Calculated properties

Q: What does DFT-PBEsol give for GaAlO$_3$ (gallium aluminum oxide) [#8] (+0.75% biaxial strain parallel to (001))?
A: The average volume per atom is 10.1 Å³/atom.

Q: What does MACE-MPA-0 (machine-learned potential) give for Al$_4$HfZrC$_5$ (aluminum hafnium zirconium carbide) [#160] (-0.75% [11-20] uniaxial strain)?
A: The average volume per atom is 12.0 Å³/atom.

Task: estimate the PBE+D3(BJ) result for ordered PtReS$_{3.5}$Se$_{0.5}$ [#156].
Answer: average volume per atom 17.9 Å³/atom

Q: What does PBE+D3(BJ) give for ordered AuBr$_{0.5}$I$_{0.5}$ [#38] (-1% biaxial strain parallel to (010))?
A: The average volume per atom is 27.5 Å³/atom.

Q: What does DFT-PBEsol give for Ag$_2$PbSnTe$_4$ (silver lead tin telluride) [#82]?
A: The average volume per atom is 35.6 Å³/atom.

Q: What does DFT-PBE give for ordered Hf$_{0.5}$Ti$_{0.5}$O$_2$ [#115] (external pressure of 12 GPa)?
A: The average volume per atom is 10.0 Å³/atom.

Task: estimate the PET-OMat-S (machine-learned potential) result for Nb4C3N [Pm-3m].
Answer: average volume per atom 11.3 Å³/atom

Task: estimate the DFT (r2SCAN) result for pyrochlore Y2Hf2O7 [Fd-3m] (+2% uniaxial strain along [001]).
Answer: average volume per atom 13.0 Å³/atom